DFT results

- ordered MoSe0.25Te1.75 (space group Cm), V_Mo^× defect (site 4 of 4), 24-atom supercell: LDA calculated energy separation between the highest filled and lowest empty states 0.000 eV
- NaGaTe2 (space group I-42d), Bi_Te defect, substituted fraction x = 1/16: DD-RSH-CAM calculated energy separation between the highest filled and lowest empty states 1.298 eV, total spin moment per cell 1 μ_B, largest local magnetic moment (spin contribution) 0.401 μ_B
- HfZrSn2Se8 (space group P3m1), Sb_Se defect (site 7 of 8), substituted fraction x = 1/32: GGA-PBEsol (remark: doubtful: the moment doesn't fit the electron count, so bands are partly filled on this k-mesh) calculated energy separation between the highest filled and lowest empty states 0.000 eV
- Ag2HgSnS2Te2 (space group C2), P_S defect, substituted fraction x = 1/8: GGA-PBEsol calculated energy separation between the highest filled and lowest empty states 0.000 eV
- MnS2 (manganese disulphide), As_S defect in a sheet, substituted fraction x = 1/24: GGA-PBEsol calculated energy separation between the highest filled and lowest empty states 0.000 eV
- Sr2GeO4 (strontium orthogermanate) (space group P2_1/c), Ga_Ge defect, substituted fraction x = 1/4: HISS calculated energy separation between the highest filled and lowest empty states 3.464 eV, total spin moment per cell 1 μ_B, largest local magnetic moment (spin contribution) 0.697 μ_B
- Sn2SSe2Te (space group C2/m), neutral Se interstitial, 24-atom cell: HSE calculated energy separation between the highest filled and lowest empty states 0.000 eV
- β-gallium monosulfide (space group P6_3/mmc), Pb_Ga defect, 25% Pb substitution: HSE06+D3(BJ) calculated energy separation between the highest filled and lowest empty states 0.000 eV
- SnGeSeTe (space group Cc), Tl_Sn defect, substituted fraction x = 1/8: GGA-PBEsol calculated energy separation between the highest filled and lowest empty states 0.000 eV
- rock-salt PbSe (space group Fm-3m), Pd substituting for Pb, 1 in 16: DSH calculated energy separation between the highest filled and lowest empty states 0.087 eV, total spin moment per cell 2 μ_B, largest local magnetic moment (spin contribution) 1.155 μ_B
- NaVF4 (space group P21/c), Cl substituting for F (site 3 of 4), 1 in 32: HSE calculated energy separation between the highest filled and lowest empty states 3.153 eV, total spin moment per cell 16 μ_B, largest local magnetic moment (spin contribution) 1.636 μ_B
- AgCd2GaSe4 (space group I-42m), Sb_Se defect, substituted fraction x = 1/16: r2SCAN+D3(BJ)-ATM calculated energy separation between the highest filled and lowest empty states 0.038 eV